Within HSE, GaNb$_{10}$Ge (space group C2/m, no. 12) is found to have a theoretical band gap E$_g$ of 0.00 eV. CdBaH$_2$O$_2$At$_2$ (space group Cm, no. 8) was studied in HSE, where its theoretical band gap E$_g$ equals 2.83 eV. Within HSE, SnCo$_2$LaSi (space group I4mm, no. 107) is found to have a theoretical band gap E$_g$ of 0.00 eV. Within GGA-PBEsol, InMnAgTe$_3$ (space group P1, no. 1) (under biaxial strain of +3% in the (100) plane, other dimensions fixed) is found to have a theoretical band gap E$_g$ of 0.39 eV.